Within r2SCAN, Y_Si in beta-SiC (neutral, 1 unpaired electron) is found to have a d_Y–C (3 nearest C) of 2.21 Å, an Y–C bond-stretching force constant (3 nearest C neighbours) of 11.6 eV/Å², a distance between Y and its 4th closest C neighbour of 2.23 Å and a k_stretch(Y–C) for the 4th nearest C of 9.7 eV/Å².